Computed values

We ran BEEF-vdW on rev-vdW-DF2 geometries on an ordered monolayer of the thiol C6H6S (R-SH → RS* + ½ H2, R = phenyl) on bare (111)-oriented palladium surface (remark: not checked against measurements; r2SCAN+rVV10's magnetism here may be an artefact; a small difference, which magnifies errors) and found that its reaction energy per added molecule (on going from 3.81 to 4.36 per nm², negative if favourable) is -0.3 eV and its reaction energy per added molecule (on going from 4.36 to 5.09 per nm², negative if favourable) is 0.0 eV.

We ran RPBE//r²SCAN+rVV10 on the etch step (*CH2)SiF(CH3)2 + H2O(g) → *CH3 + SiF(CH3)2(OH)(g) (H2O breaking the last Si-C back bond) on low-cristobalite SiO2(101) carrying 4.9 single silanol (≡Si–OH) sites per nm² (1.63 nm² slab model) (remark: not checked against measurements) and found that its adsorption energy before reaction (negative if bound) is -0.31 eV, its reaction energy (from the separated reactants to the separated products) is -1.02 eV, its reaction energy (from the separated reactants to the separated products, at the best site found) is -1.06 eV, its reaction energy (from the separated reactants to the adsorbed products, before desorption) is -0.99 eV and its desorption energy of the gaseous product is -0.04 eV.

We ran r²SCAN on r²SCAN+rVV10 geometries on a C atom (bonded to H, 2 C and Ru; one of 5 alike) of intact adsorbed RuCp2 on bare Co(0001) (coverage 1.19 per nm²) (remark: partly dissociated, with a bond stretched by over 18%; at best metastable, as a reacted form is lower) and found that its Bader charge of C (ground state) is -0.14 e, its Bader charge of C (with the core hole, counting its charge) is -1.25 e, its adsorbate's gain of Bader electrons with the core hole (which overstates the charge transfer) is 0.86 and its range of the initial-state C 1s shifts over the like atoms (highest less lowest) is 0.10 eV.

When cleavage of a bond to H in SiH3OCH(CH2N(CH3)2)(CH3)* forming SiH2OCH(CH2N(CH3)2)(CH3)* and H* on nickel (111) is calculated with harmonic transition-state theory on optB88-vdW//rev-vdW-DF2 (remark: the same calculation in rev-vdW-DF2 missed its lab check on barriers; the path may rise further; it probably has a faster way to split; only an estimate, as no saddle converged), the log10 of the forward rate constant in s⁻¹ (200 °C) is 9.7, the log10 of the forward rate constant in s⁻¹ (300 °C) is 10.1, the log10 of the forward rate constant in s⁻¹ (400 °C) is 10.4, the log10 of the backward rate constant in s⁻¹ (300 °C, per site at unit coverages) is -3.1 and the log10 of the reaction probability per collision from the gas (300 °C) is 0.0.